Calculated properties

We ran OFR2 on the Lu-Ti-Al-Ga compound LuTi₂Al₂Ga₂ in Imm2 and found that its average DOS within approximately ±0.4 eV of the Fermi level is 0.804 states/eV per atom and its excess enthalpy over a mechanical mixture of I4/mmm LuTi₂Ga₄ and I4/mmm LuTi₂Al₄ is -0.304 meV atom⁻¹. When the Sc-Ir-Ga compound ScIr₂Ga₂ in I4/mmm is calculated with r²SCAN, the single-crystal elastic constant C33 is 238.0 GPa, the single-crystal elastic constant C44 is 24.01 GPa, the νH is 0.385, the vL (polycrystal) is 4.343 km/s, the polycrystalline transverse sound velocity is 1.881 km/s and the Debye characteristic temperature from elastic data is 246.4 K. When the W-Ir-Cu compound WIr₂Cu in I4/mmm is calculated with HISS, the average volume per atom is 13.7 Å^3/atom. When ZnCd5Se2Te4 in P3m1 is calculated with HSE06, the calculated minimum direct band gap is 1.137 eV. We ran r²SCAN on the Zr-Cr-Fe compound Zr₂CrFe₃ in R3̄m (remark: not the ground state; doubtful) and found that its ρ is 7.319 g cm⁻³, its nearest-neighbor distance averaged over all atoms is 2.668 Å, its length of lattice vector a is 5.043 Å, its cell length c is 12.42 Å and its average distance from the Cr site to its 6 nearest neighbors is 2.531 Å. When Ta3Rh in Pm-3n is calculated with r²SCAN, the ΔEf is -0.36 eV per atom. When RbNaZn₂P₂ (rubidium sodium zinc phosphide) in P3̄m1 is calculated with r²SCAN (remark: doubtful), the effective mass of electrons is 0.18 mₑ. We ran SevenNet-0+D3(BJ) (machine-learned potential) on BaPdO₃ (barium palladium oxide) in P6₃mc and found that its ΔEf is -1.47 eV per atom. We ran r²SCAN on Mg₄TeS₃ in P4̄3m and found that its average lattice thermal conductivity at 300 K is 14.46 W/m-K and its average lattice thermal conductivity of the isotopically pure crystal at 300 K is 15.25 W/m-K. We ran HSE06 on the Ta-Ti-Ni compound Ta₂Ti₃Ni in R3̄m and found that its calculated energy gap is 0.00 eV. When BaSrMn₂Sn₂Sb₂ in Amm2 is calculated with HSE06, the average volume per atom is 30.1 Å^3/atom. When Cs₃RbPd₂Te₄ (cesium rubidium palladium telluride) in C2 (under 4 GPa pressure) is calculated with r²SCAN (remark: doubtful), the static dielectric constant κ is 8.8.